When orthorhombic Cu₂NiO₃ [Cmmm, orthorhombic] is calculated with r2SCAN+U, the theoretical density is 5.12 g/cm^3 and the signed distance to the hull of all other phases (positive above) is 292 meV atom⁻¹.
When cubic Ge₇Ru₁₆V₈Zn [Fm3̄m, cubic] is calculated with r²SCAN, the theoretical density is 10.10 g/cm^3, the signed distance to the hull of all other phases (positive above) is -21 meV atom⁻¹, the E_coh is 5.64 eV/atom and the density of states at the Fermi level is 0.47 per eV per atom.